Calculated properties

According to r2SCAN, NaGaAsH (P3m1) has a volume per atom of 18.4 Å^3/atom. According to SOGGA, Fr3CsBr4Cl4 (Amm2, #38) has a volume per atom of 40.9 Å^3/atom. According to r2SCAN, CaGa2SiN4 (I-42m, #121) (at a pressure of 12 GPa) has a volume per atom of 10.8 Å^3/atom. According to GFN1-xTB (tight binding), GaAl4P5 (I-4, #82) (under biaxial strain of +0.5% in the (110) plane) has a volume per atom of 21.8 Å^3/atom. According to HISS, NbNi8 (I4/mmm, #139) (remark: doubtful: the cell isn't fully relaxed) has a volume per atom of 11.8 Å^3/atom. At the r2SCAN+SOC level, Ge2N2S (I4/mmm, #139) shows a volume per atom of 15.6 Å^3/atom. At the HSE06 level, TiMnIr8 (P4/m) shows a volume per atom of 14.1 Å^3/atom. At the MACE-MPA-0 (machine-learned potential) level, YPdAu4 (R3m, #160) shows a volume per atom of 19.3 Å^3/atom. According to PBEsol, Al4PSb3 (Amm2, #38) has a volume per atom of 26.8 Å^3/atom. According to r2SCAN+SOC, In4GaP4As (I-4m2, #119) (at a pressure of 1 GPa) has a volume per atom of 24.7 Å^3/atom. At the r2SCAN level, Ge3Si5 (P-4m2, #115) shows a volume per atom of 21.0 Å^3/atom. At the MACE-MPA-0 (machine-learned potential) level, La3CuGe3 (Imm2, #44) (under biaxial strain of -2% in the (001) plane) shows a volume per atom of 24.4 Å^3/atom. At the vdW-DF2 level, TiPtHg (P4/nmm, #129) (remark: doubtful: it relaxed to a cell whose proportions differ from the given one's by over 8%) shows a volume per atom of 20.4 Å^3/atom. According to PBEsol, MgTiIrPt (I-4m2, #119) has a volume per atom of 14.8 Å^3/atom. At the WC level, BaCaMg (I4mm, #107) (under biaxial strain of +2% in the (110) plane) (remark: doubtful: it relaxed to a cell whose proportions differ from the given one's by over 8%) shows a volume per atom of 39.2 Å^3/atom. According to MS-PBEl, In7Zn2 (P-31m, #162) has a volume per atom of 23.8 Å^3/atom. At the PET-OMat-S (machine-learned potential) level, K2Be2PAs (P-6m2, #187) shows a volume per atom of 22.1 Å^3/atom. At the LDA level, TiSTe (P-6m2) shows a volume per atom of 21.1 Å^3/atom. According to LDA, Mg2STe (I-42d, #122) has a volume per atom of 26.9 Å^3/atom. According to PBEsol, Cd2HgS2Te (Cm, #8) (remark: doubtful: it relaxed to a cell whose proportions differ from the given one's by over 8%) has a volume per atom of 27.7 Å^3/atom. At the SevenNet-0 (machine-learned potential) level, LaHO2 (P21/m) shows a volume per atom of 13.6 Å^3/atom. At the MACE-MPA-0 (machine-learned potential) level, VCuPd2 (I-4m2, #119) shows a volume per atom of 14.0 Å^3/atom. At the PET-MAD-S 1.6 (machine-learned potential) level, CaScLiS3 (C2/m, #12) shows a volume per atom of 19.5 Å^3/atom. At the r2SCAN level, YGe (P2_1/m, #11) shows a volume per atom of 22.7 Å^3/atom. According to PET-OMAD-S (machine-learned potential), PdZn5 (P2/m, #10) has a volume per atom of 13.7 Å^3/atom. At the HSE06 level, Mg2AuGaSe4 (I-42m, #121) (at a pressure of 8 GPa) shows a volume per atom of 22.7 Å^3/atom. According to PET-OMat-S (machine-learned potential), NaAgGa2Te4 (I-4) (-0.75% biaxial strain in the (001) plane) has a volume per atom of 33.4 Å^3/atom. According to r2SCAN, SbPSe (Immm, #71) has a volume per atom of 23.8 Å^3/atom. According to r2SCAN, BaSr2La4O9 (R3, #146) has a volume per atom of 18.9 Å^3/atom. According to r2SCAN, BaCu2SiS4 (I-42m, #121) has a volume per atom of 20.8 Å^3/atom. According to r2SCAN+D3(BJ), Sr3Bi2Se6 (R-3m) has a volume per atom of 29.7 Å^3/atom. According to vdW-DF2, Mg5S3Se2 (Cm, #8) has a volume per atom of 25.1 Å^3/atom.